Computed values

trigonal Mg2Cd4S5Se (P3m1, no. 156), Au substituting for Mg (next to 1 S and 3 Se), 1/6 substitution by LDA (remark: doubtful: the moment doesn't fit the electron count, so bands are partly filled on this k-mesh) => calculated widest band gap in the vicinity of the Fermi level 0.732 eV, calculated energy gap between occupied and unoccupied states 0.000 eV
monoclinic LuScSi2O7 (C2, no. 5), neutral Lu interstitial, 33-site supercell by PBE => calculated widest band gap in the vicinity of the Fermi level 3.891 eV, calculated energy gap between occupied and unoccupied states 0.123 eV